Computed values

r2SCAN run on AgRh(SO4)2 in C2/m finished: b-axis hole mass mh,b = 1.4 m_0, mh* (4° from c) = 2.0 m_0, hole mass 4° off the bc-plane normal = 35 m_0